{"formula": "C on Si's site near the interface of nitrided SiO2 on 4H-SiC(11-20)", "case": "3.7 Å into the 4H-SiC from interface 1, at a site bonded to 4 C", "xc": "HISS", "remark": "one site in one model; shallow levels aren't counted", "most stable defect charge state at the valence-band edge of 4H-SiC [e]": 1, "stable charge state for EF at the 4H-SiC conduction band minimum [e]": -1}